Calculated properties

BLYP predicts that the (110) surface of Cs2KIrF6 (Fm-3m) (12.8 Å film) has an E_vac − E_CBM of 1.8 eV.
rVV10 gives Pt2PdTe3Se3 (P31m, trigonal) an average volume per atom of 24 Å³ per atom.
optPBE-vdW gives silver at the calcium position (Ag_Ca) in LiCaAlN2 (P2_1/c, monoclinic) (1 in 8) a net spin magnetisation per cell of 0.992 Bohr magnetons and a largest atomic spin magnetic moment of 0.196 Bohr magnetons.
vdW-DF3-opt1 gives Hf4GeC2Bi (P-6m2, hexagonal) a DOS within ~0.4 eV of E_F of 0.423 states/eV per atom.
HSE06 gives Mn2Fe4GeGa (Amm2, orthorhombic) (remark: doubtful) an E_f of -0.1 eV atom⁻¹.
HISS gives NaFeSO4F (P-1) a theoretical energy of the lowest unoccupied state relative to the highest occupied state of 5.984 eV and a largest atomic spin magnetic moment of 3.552 Bohr magnetons.
HSE06 gives BeCdHgTe3 (Cm, monoclinic) a minimum atomic pair distance r_min of 2.429 Å.
PBEsol gives the (0 0 1) facet of Ca8Y (I4/mmm, tetragonal) (10.9 Å film) an E_surf of 0.6 J/m2.